Compound; Space group; Case; Theory; Remark; Electron effective mass [m_0]; observed
BaSnHf₂O₆; P4/mmm; -; PW91; doubtful; 0.85; -
AlTaO₄; C2/m; biaxial ε∥ = -3%, (001) plane; PBEsol; -; 1.07; -
Ga₆Al₂PAs₇; P3m1; -; PBEsol; -; 0.07; -
As₂Se₃; C2/m; -; revPBE+D3(BJ); -; 0.18; As2Se3 (phase not stated): electron mass = 0.36 m_e
CsRbCd₂F₆; Fm3̄m; -; WC; -; 0.41; -
zinc-blende CdTe; F-43m; -; r2SCAN; -; 0.09; electron mass = 0.11 m_e (zincblende, 300 K)
Pb₄SSe₃; Imma; -; PW91; doubtful: the gap is so narrow that the bands may be inverted; 0.12; -
CsAu₃AsCl; P3m1; -; PBE; -; 0.20; -
CaAl₂HfO₆; P4/mmm; in the SrAl₂HfO₆ lattice; r²SCAN+rVV10; -; 0.60; -
GeHfO₄; Cmmm; -; rSCAN; -; 0.37; -
SnGeSe2; Pmc21; +2% uniaxial strain along [100]; PBE; doubtful; 0.22; -
Si₂CO₆; C222; -; PBE; -; 0.55; -
Zn₅S₄Te; I4̄m2; +1.5% biaxial (001) strain at constant perpendicular cell length; PBEsol; -; 0.14; -
dolomite-type MgCdC₂O₆; -; [11̄00]–[0001] shear strain: +5.4%; WC; -; 0.91; -
BaSrZr2O6; P4/mmm; +1.8% shear strain between [100] and [001]; r2SCAN; doubtful: the result may have an error that comes from the set-up or the analysis; 0.52; -
LiYHfZrO6; I-4; -; RPBE; -; 1.26; -
CuPt-ordered InGaP2; R3m; on the lattice of InAlP2; r2SCAN; -; 0.11; InGaP2 (partially ordered, R3m): electron mass = 0.08 m_e (film, from linear shift of interface free-electron to acceptor line in GaAs/InGaP2 heterostructure, magneto-photoluminescence)
AlIn2P2As; I-4m2; -; PBEsol; -; 0.08; -
W3MoS4Se4; P3m1; -1.2% uniaxial strain along [1-100]; GFN1-xTB (tight binding); doubtful; 0.95; -
In₂Ga₂SiO₈; C2/m; -; PBEsol; -; 0.26; -
Mg₃HgSTe₃; Pmm2; uniaxial ε_[100] = +1%, ε⊥ = 0; vdW-DF2; -; 0.16; -
Sr₂HfPbO₆; Pmm2; -; PBE; -; 0.25; -
Cs₄SnTeS₃; Cc; -; PBEsol; -; 0.52; -
PbSnO₂; P4mm; -; PBE+D3(BJ); -; 0.26; -